{"formula": "AlN(0001), with three F for every four top Al atoms", "case": "surface Al atom (bonded to 3 N; 2.0 Å below the adsorbate-free surface's top heavy atom) beside intact adsorbed acetylacetone (enol), coverage 1.00 per nm²", "xc": "HSE06 ΔSCF on r2SCAN+rVV10 geometries", "remark": "its lab check passed, but had no case like this; the slab has an unscreened polarization field; the slab's own field lowers the top's lines by roughly 0.55 eV against the substrate's; a bond of the surface opens", "Al 2p3/2 BE shift from the substrate signal [eV]": 0.75}
{"formula": "bare amorphous Al2O3", "case": "surface Al atom (bonded to 2 O, and to F and C of the adsorbate; 0.1 Å above the adsorbate-free surface's top heavy atom) beside reacted CF2 (split into CF (on Al and O) and F (on Al)), coverage 0.90 per nm²", "xc": "r2SCAN ΔSCF on r2SCAN+rVV10 geometries", "remark": "its lab check passed, but had no case like this; one small patch, and a learned potential made the glass; other products may be lower", "Al 2p3/2 BE shift from the substrate signal [eV]": -0.52, "initial-state term of ΔEB(Al 2p3/2) relative to the substrate line [eV]": -0.98, "final-state (screening) contribution to the Al 2p3/2 binding energy shift from the substrate line [eV]": 0.46}
{"formula": "bare (001) surface of C54-TiSi2", "case": "Al atom (in C2H6Al; bonded to 2 C, and to 2 Si and 2 Ti of the surface) of reacted AlHMe2 (split into C2H6Al (on Si and Ti) and H (on Si and Ti)), θ = 0.64 nm⁻²", "xc": "RPBE ΔSCF on r2SCAN+rVV10 geometries", "remark": "not checked against measurements; the thin slab distorts; the surface is metastable, as it has a lower form; other products may be lower", "core-level Al 2p3/2 binding-energy shift (relative to Al bonded to H and 2 C in gaseous AlHMe2, after adding the adsorbate-free surface's work function) [eV]": -3.46}
{"formula": "bare (111)-oriented copper surface", "case": "Al atom (in C4H10AlO; bonded to O and C, and to 3 Cu of the surface) of the adsorbed product of the step AlMe2(OiPr) → AlMe(OiPr)* + Me*, θ = 1.14 nm⁻²", "xc": "PBEsol ΔSCF on r2SCAN+rVV10 geometries", "remark": "not checked against measurements; the product may have lower forms", "core-level Al 2p3/2 binding-energy shift (relative to Al bonded to O and 2 C in gaseous AlMe2(OiPr), after adding the adsorbate-free surface's work function) [eV]": -1.59}
{"formula": "Cl-covered Si(100)-p(2×1) with all dimers doubly occupied (one Cl per dimer Si)", "case": "Al atom (in CH4Al; bonded to H and C, and to 2 Cl of the surface) of reacted AlHMe2 (split into CH4AlCl (with Cl from the slab, on Cl) and CH3 (on Si)), θ = 0.85 nm⁻²", "xc": "HSE06 ΔSCF on r2SCAN+rVV10 geometries", "remark": "not checked against measurements; other products may be lower", "core-level Al 2p3/2 binding-energy shift (relative to Al bonded to H and 2 C in gaseous AlHMe2) [eV]": -0.91}
{"formula": "bare (0001)-oriented cobalt surface", "case": "Al atom (in CH3Al; bonded to C, and to 3 Co of the surface) of reacted AlMeCl2 (split into CH3Al (on Co) and 2 × Cl (on Co)), θ = 1.19 nm⁻²", "xc": "RPBE ΔSCF on r2SCAN+rVV10 geometries", "remark": "not checked against measurements; other products may be lower", "core-level Al 2p3/2 binding-energy shift (relative to Al bonded to C and 2 Cl in gaseous AlMeCl2, after adding the adsorbate-free surface's work function) [eV]": -4.08}
{"formula": "bare monoclinic-phase HfO2 (001) substrate", "case": "Al atom (in C4H10AlO; bonded to O and C, and to 2 O of the surface) of reacted AlMe2(OiPr) (split into C4H10AlO (on Hf and O) and CH3 (on Hf)), θ = 0.95 nm⁻²", "xc": "r2SCAN ΔSCF on r2SCAN+rVV10 geometries", "remark": "not checked against measurements; the surface is metastable, as it has a lower form; other products may be lower", "shift in aluminum 2p3/2 binding energy from that of aluminum bonded to O and 2 C in dimethylaluminium isopropoxide vapour [eV]": -0.23, "initial-state part of the Al 2p3/2 shift (relative to Al bonded to O and 2 C in gaseous AlMe2(OiPr)) [eV]": 1.01, "Al 2p3/2 final-state (relaxation) shift relative to Al bonded to O and 2 C in gas-phase DMAI [eV]": -1.24}
{"formula": "(101) face of alpha-cristobalite SiO2 carrying 4.9 hydroxyls per square nanometre as single silanols", "case": "Al atom (bonded to 3 C, and to O of the surface) of intact adsorbed Al(tBu)3, θ = 0.61 nm⁻²", "xc": "HSE06 ΔSCF on r2SCAN+rVV10 geometries", "remark": "not checked against measurements", "core-level Al 2p3/2 binding-energy shift (relative to Al bonded to 3 C in gaseous Al(tBu)3) [eV]": -1.11}
{"formula": "1 ML H(fcc)/Ru(0001)", "case": "Al atom (bonded to H and 2 C, and to 2 Ru of the surface) of intact adsorbed AlHMe2, θ = 0.99 nm⁻²", "xc": "r2SCAN ΔSCF on r2SCAN+rVV10 geometries", "remark": "not checked against measurements; a bond of the surface opens", "core-level Al 2p3/2 binding-energy shift (relative to Al bonded to H and 2 C in gaseous AlHMe2, after adding the adsorbate-free surface's work function) [eV]": -2.33, "initial-state part of the Al 2p3/2 shift (relative to Al bonded to H and 2 C in gaseous AlHMe2, after adding the adsorbate-free surface's work function) [eV]": 0.60, "final-state (screening) part of the Al 2p3/2 shift (relative to Al bonded to H and 2 C in gaseous AlHMe2, after adding the adsorbate-free surface's work function) [eV]": -2.93}
{"formula": "bare Ge(100) p(2×2) surface with tilted dimers", "case": "Al atom (bonded to 3 C, and to 2 Ge of the surface) of intact adsorbed AlMe3, θ = 0.78 nm⁻²", "xc": "r2SCAN ΔSCF on r2SCAN+rVV10 geometries", "remark": "not checked against measurements; at best metastable, as a reacted form is lower", "Al 2p3/2 BE shift from Al bound to 3 C in gas-phase TMA [eV]": -0.94, "Al 2p3/2 ΔEi, initial-state part, relative to Al bonded to 3 C in gaseous TMA (AlMe3) [eV]": 1.64, "aluminum 2p3/2 core-level shift, final-state component, relative to Al bonded to 3 C in gaseous trimethylaluminum (TMA) [eV]": -2.58}